DFT results

At the MACE-MPA-0 (machine-learned potential) level, rhombohedral CsMgN3O6 (space group R3, rhombohedral) shows an E_f of -1.05 eV atom⁻¹.